Simulation summary

[r2SCAN] orthorhombic AlF3 in Pnma: net spin moment = 0.0 μB per atom
[r2SCAN] monoclinic Cu2Al2O5 in P2/c: maximum local magnetic moment = 0.60 μ_B, J_s = 0.00 T, FM stabilisation energy against the most favourable competing order = -56 meV per magnetic atom
[HSE06] orthorhombic K2AgVS4 in Fddd: ΔH_f = -1.1 eV atom⁻¹
[r2SCAN] rhombohedral LaV2Cu2 in R-3m (remark: the magnetic order is undecided): maximum local magnetic moment = 1.67 μ_B, J_s = 0.06 T, absolute spin polarisation at the Fermi level = 0.00 %
[r2SCAN+U] monoclinic InVO3 in P21/c, no spin: theoretical density = 3.86 g cm⁻³
[r2SCAN+D4] trigonal Ti2V in P-3m1: cell volume per atom = 16 Å^3/atom
[r2SCAN] Lu3Sc2Al3O12 garnet: cell volume per atom = 11 Å^3/atom
[r2SCAN] tetragonal Ti2MoCo4Al (113) surface in P4/mmm: surface energy γ = 2.6 J m⁻²
[r2SCAN] CoIr3 in I4/mmm: cell volume per atom = 14 Å^3/atom
[r2SCAN+U] monoclinic NiMn4O8 in C2/m: cell volume per atom = 11 Å^3/atom
[r2SCAN+U] monoclinic Ti2ReO6 in P21/c: maximum local magnetic moment = 1.24 μ_B, J_s = 0.00 T, FM stabilisation energy against the most favourable competing order = -137.9 meV per magnetic atom
[r2SCAN] tetragonal Fe3Ir5B2 (110) surface in P4/mbm: workfunction = 4.5 eV